Calculated properties

K2OsCl4Br2 (Imm2), at 1.5 GPa; DFT-PBE; theoretical bandgap energy: 0.0 eV
ScInN₂ (C2/m); DFT-PBE; theoretical bandgap energy: 1.7 eV
AlB5N6 (Amm2), at 1 GPa; GFN1-xTB (tight binding); theoretical bandgap energy: 1.2 eV
WMoTe₄ (P6̄m2), -1.5% (0001) biaxial strain; DFT-PBEsol; theoretical bandgap energy: 0.6 eV